{"formula": "Co on a Ru site at the Σ9 (221)[1-10] symmetric tilt grain boundary of CsCl-structured RuAl", "case": "1 solute atom per 0.80 nm²", "xc": "PBEsol", "remark": "not checked against measurements", "segregation energy from a substitutional site in bulk RuAl (negative if bound) (most stable site) [eV]": 0.26}